DD-r2SCANH gives AlGaN2 (#160) (ε_biax = +1.2% in the (0001) plane) a theoretical band gap of 4.36 eV.
DFT-HSE06 predicts that Al6WO12 (R-3) (at 4 GPa) has a theoretical band gap of 4.24 eV.
HISS predicts that AlGaZn2 (#12) has a theoretical band gap of 0.00 eV.
HSE12 gives ScPd2Ga (P4/mmm) a theoretical band gap of 0.00 eV.
DFT-r2SCAN gives OPb (#44) a theoretical band gap of 1.57 eV. Measurements on OPb (phase not stated) find a band gap of 2.8 eV.
r2SCANh predicts that AgAsCaO4 (#63) has a theoretical band gap of 2.76 eV.
HISS+SOC predicts that AlHfZr2 (#139) has a theoretical band gap of 0.00 eV.
DFT-HSE06 predicts that PRuSe (#14) has a theoretical band gap of 0.94 eV.
DFT-HSE06 predicts that BiBr4CdCl2In (#5) has a theoretical band gap of 3.58 eV.
ωB97X predicts that GeSi3 (P3m1) (-2.4% biaxial strain in the (0001) plane) has a theoretical band gap of 5.10 eV.
DFT-HSE06 gives AlAuMoTi (#47) a theoretical band gap of 0.00 eV.
DFT (LDA) predicts that BeO (#216) (ε_biax = -1% in the (110) plane) has a theoretical band gap of 6.63 eV. In experiments on unstrained BeO (P63mc), the band gap is 10.4 eV.
r2SCAN+D3(BJ) predicts that BiInPTl (#9) has a theoretical band gap of 0.00 eV.
DFT-HSE06 predicts that Co2RuW (#119) has a theoretical band gap of 0.00 eV.
DFT-HSE06 gives VTa3 (P4/mmm) a theoretical band gap of 0.00 eV.
SCAN+rVV10 predicts that KYO2 (P63/mmc) has a theoretical band gap of 4.64 eV.
DFT-HSE06 gives BN (#216) a theoretical band gap of 5.80 eV. As measured, it has a band gap of 6.4 eV (zincblende, 300 K).
HSE06+D3 predicts that orthorhombic S2Si (#72) (-0.5% axial strain in the [100] direction) (remark: doubtful: the k-points may have missed a band edge, or a crossing of bands) has a theoretical band gap of 4.04 eV.
PBEsol+DMFT predicts that CoPd5 (#123) (remark: not the ground state) has a theoretical band gap of 0.00 eV.
DFT-HSE06 gives AlInN5Sc3 (#44) a theoretical band gap of 2.20 eV.
DFT-HSE06 predicts that PtRuW (#129) has a theoretical band gap of 0.00 eV.
GAM gives BeHg3S3Te (#160) (remark: doubtful: this method may have relaxed the cell to another structure than the given one) a theoretical band gap of 0.64 eV.
DFT-HSE06 gives AuCuGeHgS4 (#82) a theoretical band gap of 0.73 eV.
DFT-HSE06 gives YAuIn (P-62m) a theoretical band gap of 0.00 eV.